Computed values

| Crystal | Theory | Sc-I distance in the transition state (breaking bond) [Å] | Al-I distance in the transition state (forming bond) [Å] | Magnitude of the transition state's imaginary frequency (rigid slab) [cm-1] | Net Bader charge on the adsorbate in the transition state [e] | Zero-point correction to the forward barrier [eV] |
|---|---|---|---|---|---|---|
| elementary step Al(C<sub>2</sub>H<sub>5</sub>)<sub>3</sub>* + ScI<sub>3</sub>* → Al(C<sub>2</sub>H<sub>5</sub>)<sub>3</sub>I* + ScI<sub>2</sub>* on Al/Sc-terminated Al<sub>3</sub>Sc(111) | rev-vdW-DF2 | 5.21 | 3.53 | 24 | -0.73 | 0.01 |